DFT results

Compound & Symmetry & Method & Result \\
\hline
Mg$_2$Ni$_2$Zn & Immm & DFT-r2SCAN & modulus of rigidity (G) 38.7 GPa; Young's modulus of elasticity 102 GPa; Poisson's ratio ν 0.32; ρ$_{calc}$ 5.17 g cm⁻³; bulk modulus B 90.9 GPa; A^U 0.43 \\
KPd$_2$Bi$_2$ & C2/m & r²SCAN+rVV10 & 400–700 nm absorption cross section per volume of a sphere in water in the small-particle limit 24 μm²/μm³; 700–1350 nm absorption cross section per volume of a sphere in water in the small-particle limit 7.8 μm²/μm³ \\
Ba$_4$RhIr$_2$O$_{10}$ & Cmc2$_1$ & DFT-r2SCAN & effective valence band density of states (300 K) 3.5e+20 cm⁻³; spacing between the uppermost valence band and the next one of like spin 0.00 eV; energy separation between the spin-up and spin-down valence-band maxima 0.06 eV \\
CaLaCuSeS2 & Cmcm & DFT-r2SCAN & m$_e$* along a 0.48 mₑ; m$_e$*[001] 1.2 mₑ; m$_e$* along b 2.0 mₑ \\